DFT results

Formula; Space group; Functional; Bulk modulus [GPa]
Fe1 Nb5; P4/mmm, #123; SevenNet-l3i5 (machine-learned potential); 194
Pb5 Sn1 Te6; P-31m, #162; PBEsol; 43
ordered ZnS0.2Te0.8; R3m, #160; PBEsol; 54
MgWRu2; P4/mmm; PET-OMat-S (machine-learned potential); 170
Cu2 O5 Sr3; Immm, #71; MACE-MPA-0 (machine-learned potential); 102
Rh5 Ta1; Cmmm, #65; HSE06; 284
S2 Se4 Sn2 Zr1; C2/m, #12; rev-vdW-DF2; 32
O4 Sb1 Y1; I4_1/amd, #141; PBEsol; 130